DFT results

Formula	Symmetry	Functional	Remark	Result
Cd5MgS4Se2	#8	SevenNet-0 (machine-learned potential)	-	shear modulus (Hill average) 14.06 GPa; Young's modulus (Hill average) 38.43 GPa; highest zone-centre vibration of the computed cell 293.7 cm⁻¹; Poisson's ratio (Hill average) 0.367; longitudinal speed of sound in a polycrystal 3.858 km/s; transverse speed of sound in a polycrystal 1.771 km/s
Ni3NCl2I	#6	DFT (r2SCAN)	doubtful	formation energy -0.3 eV per atom